Calculated properties

[GW (G0W0 from PBEsol)] Hf3ZrO8 (Amm2): calculated largest eigenvalue gap in the neighborhood of the Fermi level = 6.079 eV, calculated electronic gap between occupied and empty levels = 6.079 eV
[DFT-PBEsol] Pd2PtCu2 (#6): cell volume per atom = 13.5 Å^3/atom
[HSE06+D3] ordered ReSe0.5Te1.5 (#2), atomically thin sheet, 1 layer: cleaving energy = 0.31 J/m²
[SevenNet-0 (machine-learned potential)] IrCo7 (R-3m): Hill shear modulus = 72.18 GPa, Young's modulus E in the Hill approximation = 196.1 GPa, single-crystal elastic constant C11 = 384.2 GPa, single-crystal elastic constant C12 = 205.3 GPa, single-crystal elastic constant C13 = 140.4 GPa, single-crystal elastic constant C33 = 348.2 GPa
[TASK] Zr3As2 (1 0 0) (#62), 10.5 Å film: work function φ = 3.34 eV
[DFT-PBEsol] Sc2S3 (scandium(III) sulfide) (#70), (0 1 0) surface, 7.7 Å film: surface energy = 0.58 J/m²
[MACE-MPA-0 (machine-learned potential)] CuBiSe2 (Pnma), As substituting for Se (4-fold site), 1 in 16: substitution energy = 0.88 eV
[DFT-r2SCAN] sphalerite (zinc sulfide), Bi(S) center, 1 in 16: calculated largest eigenvalue gap in the neighborhood of the Fermi level = 1.683 eV, calculated electronic gap between occupied and empty levels = 0.000 eV [experiment: undoped ZnS (sphalerite, F-43m): band gap = 3.67 eV]
[rev-vdW-DF2] Ag4Al3 (#146), neutral v(Ag) center (site 2 of 2), 28-atom cell, Ag-rich (remark: doubtful: it includes the strain energy of another functional's geometry): formation energy E_f = 0.52 eV
[DFT-PBEsol] Mg2InN (11-20) (#166), 9.6 Å film: surface energy = 1.20 J/m²
[MACE-MPA-0+D3(BJ) (machine-learned potential)] ordered Cd0.6Zn0.4S0.4Se0.6 (#8), I(Se) center (next to 1 Cd and 3 Zn), 1 in 9: substitution energy = 0.43 eV
[DFT-r2SCAN] Sr2Au2Al (1 0 0) (#43), 8.1 Å film: mean distance to the closest neighbouring atom = 2.805 Å, extent of the slab's atomic coordinates along the surface normal = 7.428 Å, minimum nearest-neighbour distance = 2.526 Å